Simulation summary

beta-Ga2O3 [C2/m], Ca on Ga's site next to Si on Ga's site, charge +1, spin 1/2, on the Ga site with 4 O at a mean 1.84 Å and the Ga site with 6 O at a mean 2.00 Å, about C1 symmetry, nucleus: O with 2 Ga at 1.91 to 2.06 Å and 1 Ca at 2.32 Å, with the most spin; r2SCAN on HSE06 geometries (remark: in a test radical the isotropic part was over 25% off the all-electron value); isotropic part of the ¹⁷O hyperfine tensor -90.4 MHz; A_dip(¹⁷O) (A∥ = A_iso + 2A_dip) -109 MHz
Si-N bond breaking by H2O in the water-solvated Si(CH₃)₂(NH₂)-NHSiH₃ cluster model of SiCN, 3 additional explicit water molecules, pure water, associative mechanism; ωB97M-V/SMD//B3LYP-D4 (remark: this method missed its lab check; rough, as its top isn't a saddle; ωB97M-V's Si-N barriers are far below those from measured etch rates); ΔG‡ at 25 °C (maximum rise in G from the reactants or any prior minimum) 83.5 kJ mol⁻¹; base-10 logarithm of the per-bond Eyring rate (s⁻¹) in neat water at 25 °C -1.8
(101̄0)-oriented β-phase Si₃N₄, starting from a bare surface, with 13.6 adsorbed H per square nanometer, cell area 1.32 nm²; r2SCAN+rVV10 (remark: a rebuilt layer, which a real surface needn't reach; from a provisional projection); mean ICOHP of the intact N–Si back bonds before modification, for surface N bonded to 1 H of the added atoms -10.08 eV; back-bond strength as mean ICOHP after modification, intact N–Si bonds of surface N bonded to 1 added H -8.38 eV
gaseous W(CO)5(thf)⁺, doublet, cation of: pentacarbonyl(tetrahydrofuran)tungsten; ωB97X-D3(BJ); highest Hirshfeld spin population on one carbonyl ligand 0.15; Hirshfeld spin population on the tetrahydrofuran ligand 0.06
ZrB₂ [P6/mmm, no. 191], gold-for-zirconium substitution; r2SCAN (remark: not checked against measurements; may not be converged with the cell's size); heat of solution of gold (references: bulk Au and bulk Zr) 6.74 eV
interphase-boundary diffusion of O along coincidence-matched Mo(110)/N-terminated TiN(111), lattices matched 14:13 by surface cells, in-plane rotation 0.8°, TiN lattice strained to fit by 0.2% and -2.7%; r2SCAN (remark: this method missed its lab check; an idealized interface); segregation energy from the energetically most favorable site in bulk molybdenum (negative if exothermic) -2.16 eV
reaction AlH(Me-amd)* → Al(Me-amd)* + H* on Al/Ru-terminated RuAl(110), Me-amd: N,N'-dimethylacetamidinate; r2SCAN+rVV10//rev-vdW-DF2 (remark: this method puts whole depositions too far uphill; the slab's lower magnetic state isn't used); reaction energy with each species adsorbed separately 0.14 eV
vitreous Na₂Si₂O₅, one H2 molecule, at one cell's bottleneck, in a ring of 2 Na, 5 Si and 7 O atoms, centred 1.1 Å from the nearest atom of the undisturbed glass, closest contact H to O 2.15 Å, at the transition state; r2SCAN+rVV10 (remark: a learned potential made the glass; bonds of the glass change; one of the path's saddles is unconfirmed, so the barrier may be too low); net molecular charge (Bader) -0.02 e; molecular bond length 0.743 Å; largest atomic displacement u_max (glass atoms only) 2.00 Å; energy cost of deforming the glass 0.20 eV; strain energy still stored in the matrix after removal of the gas species 0.10 eV
wurtzite GaN, magnesium–vacancy complex (Mg_Ga–V_N), net spin moment: 1 μB for charge +1, 0 μB for charge 0; r2SCAN (remark: one charge is never the lowest (negative U); this method missed its lab check); donor level (+1/0) above Ev 0.25 eV; donor level (+1/0) below Ec 2.12 eV
the reaction Al(N(CH3)2)F* → AlF* + N(CH3)2* on Al-terminated NiAl(100); RPBE//rev-vdW-DF2 (remark: this method puts whole depositions too far uphill); reaction energy with each species adsorbed separately -0.26 eV
vitreous Ta₂O₅, reaction Ta-O + CH3OH → Ta-OCH3 + H-O of one molecule with one Ta-O bond, for one representative 2.11 Å Ta–O bond, attacked Ta coordinated by 6 O, leaving O by 3 Ta, at 104° and 127° to the breaking bond; r2SCAN+rVV10 (remark: this method missed its lab check on reaction energies; a learned potential made the glass; other bonds change too; the search is unsure in glasses with a metal; the attacked bond doesn't fully break; includes a lasting rearrangement of the glass); energy of the product minus that of the free molecule plus the empty glass 1.47 eV
(011̄2) surface of GaF₃ with one extra GaF₃ unit, reaction Ga* + 3 F* + HCOOH(g) → GaF2(HCOO)(g) + HF(g) at the added Ga atom (originally bonded to 6 F), cell area 2.01 nm²; RPBE//r2SCAN+rVV10 (remark: r2SCAN+rVV10 missed its lab check on which materials etch); ΔE_rxn per atom removed (overall reaction) 0.69 eV
Si(100)-p(2×2) + 13.5 I/nm², adsorbed on the bare buckled-dimer surface, reaction 1/2 I2(g) → I(surface), cell area 1.18 nm²; rev-vdW-DF2//r2SCAN+rVV10 (remark: r2SCAN+rVV10 missed its lab check on metals; a rebuilt layer, which a real surface needn't reach); mean ΔE_rxn from zero up to this coverage -0.97 eV; coverage-averaged reaction energy, 10.2 nm⁻² → this coverage -0.29 eV
inward diffusion of S at the Si/Ti-terminated Ti5Si3(0001) surface, 2.1 S atoms/nm², from its most stable site on the surface to that up to 2.15 Å deep; rev-vdW-DF2 + harmonic transition-state theory (remark: not checked against measurements); rate constant at 200 °C expressed as log₁₀(k/s⁻¹) -18.5; rate constant at 300 °C expressed as log₁₀(k/s⁻¹) -13.1; rate constant at 400 °C expressed as log₁₀(k/s⁻¹) -9.3
reaction MoO2Br2(g) + 3 SiHCl3(g) + 5 H2(g) → MoSi2(s) + SiBr2(g) + 9 HCl(g) + 2 H2O(g); rev-vdW-DF2 (remark: this method missed its lab check, putting depositions too far uphill); ΔE_rxn (electronic) 5.86 eV; reaction free energy at 200 °C with each gas at 1 bar 3.96 eV; reaction free energy at 300 °C with each gas at 1 bar 3.51 eV; reaction free energy at 400 °C with each gas at 1 bar 3.07 eV
(0001) face of bare rhenium, ordered monolayer of the thiol C6H6S (R-SH → RS* + ½ H2, R = phenyl), 5.08 molecules/nm², 2 per cell; r2SCAN+rVV10 on rev-vdW-DF2 geometries (remark: this kind of calculation missed its lab check; such changes were mostly too negative); work function change upon coating -2.13 eV
Ir(C₂H₄)_ad → Ir_ad + C₂H₄_ad on N/Ir(111) (5.8 preadsorbed N atoms/nm²), A = 1.03 nm²; harmonic transition-state theory on r2SCAN+rVV10//rev-vdW-DF2 (remark: the same calculation in rev-vdW-DF2 missed its lab check on clean surfaces' barriers; the surface itself rearranges; only an estimate, as no saddle converged); log₁₀ of the forward rate constant kf (s⁻¹) at 200 °C -11.4; log₁₀ of the forward rate constant kf (s⁻¹) at 300 °C -7.4; log₁₀ of the forward rate constant kf (s⁻¹) at 400 °C -4.6; base-10 logarithm of the per-site reverse rate constant in s⁻¹ at 300 °C and unit coverages -1.1
Tm:ZrO₂ in the antipolar Pbca phase, 18.8 cation% Tm, with compensating V_O on 4.69% of O sites, fully relaxed Zr₂₆Tm₆O₆₁ supercell, one special quasi-random structure; r2SCAN+rVV10 (remark: not checked against measurements; a more distorted form of the stress-free antipolar phase is lower); pseudocubic short-axis length 5.124 Å; second-longest pseudocubic lattice parameter 5.130 Å; long-axis lattice parameter of the pseudocubic cell 5.236 Å
clean (110) surface of molybdenum, band of the symmetric Mo-C stretch of C bonded to three Mo and O (one mode per cell) at the reacting site after the step Ru(dmbd)(CO)3 → Ru(dmbd)(CO)2* + CO* (dmbd = 2,3-dimethylbutadiene), simulation cell of 1.1 nm²; rev-vdW-DF2 (remark: the product may have lower forms); avg. bond length (stretching bonds) 2.108 Å
m-ZrO₂, calcium–tantalum complex (Ca_Zr–Ta_Zr), charge 0, spin 1/2, about C1 symmetry, nucleus: Ta with 7 O at 1.85 to 2.27 Å, part of the defect, 4.4 Å from the atom with the most spin; DD-PBE0 on HSE06 geometries (remark: transition-metal guests' couplings missed their lab check; this charge is never the stable one; the isotropic part lacks core polarization); dipolar hyperfine coupling constant of ¹⁸¹Ta (T in A∥ = a_iso + 2T) -0.09 MHz
vacancy-compensated Eu-doped HfO₂ (monoclinic, P21/c) with 18.8% Eu on cation sites and 4.69% vacancies on O sites, fully relaxed Hf₂₆Eu₆O₆₁ supercell, one special quasi-random structure; r2SCAN (remark: not checked against measurements; the polar phase is strongly distorted; a more distorted form of the stress-free polar phase is lower); ΔE vs. Pca2_1 -42.7 meV per formula unit
cubic Y₂O₃ [Ia3̄, no. 206], fluorine–vacancy complex (F_O–V_O), in the lowest-energy configuration along its migration path; PBEsol (remark: the pair may not be bound; a rival form or path lies close; not checked against measurements); defect relaxation volume in charge state +3 at EF = E_VBM 5.4 Å^3; trace of the relaxation volume tensor for q = +3, EF at the CBM 17.7 Å^3
bare tetragonal SrTiO3(001), TiO2-ended, ordered monolayer of the carboxylic acid C7H6O2 (R-COOH → RCOO* + H*, R = phenyl, H* on a surface anion), 4.95 molecules/nm², 3 per cell; BEEF-vdW on rev-vdW-DF2 geometries (remark: not checked against measurements); SAM formation energy per molecule vs the unfunctionalized surface and gas-phase precursor (negative if exothermic) -1.60 eV
indium zinc oxide (amorphous, 1 In per 2 Zn), O atom (of a hydroxyl; neighbours Zn at 2.02 Å (which has 4 O), In at 2.16 Å (5 O), In at 2.34 Å (6 O); H at 1.010 Å; 1.01 Å from the defect) at interstitial H (charge +1; as a hydroxyl; nearest metals Zn at 2.4 Å, Zn at 2.6 Å, Zn at 2.6 Å, In at 2.7 Å and In at 2.8 Å); LAK with a full core hole on r2SCAN geometries (remark: such values missed their lab check; a learned potential made the glass); O K-edge XAS onset shift vs. the same atom in the defect-free structure 1.64 eV; O K-edge absorption centroid shift relative to the same atom without the defect 1.14 eV